Simulation summary

gaseous GeHF2Cl, name: chlorodifluorogermane / binary-encounter-Bethe (BEB) theory on G0W0 levels//ωB97X-D3(BJ) (remark: not checked against measurements) / electron energy at the peak of the ionization cross section 88 eV
gaseous SnMe3(Me-amd), name: (N,N'-dimethylacetamidinato)trimethyltin / binary-encounter-Bethe (BEB) theory on G0W0 levels//ωB97X-D3(BJ) (remark: not checked against measurements) / electron energy at the peak of the ionization cross section 70 eV
gaseous butyrolactone, name: γ-butyrolactone / binary-encounter-Bethe (BEB) theory on G0W0 levels//ωB97X-D3(BJ) (remark: not checked against measurements) / electron energy at the peak of the ionization cross section 85 eV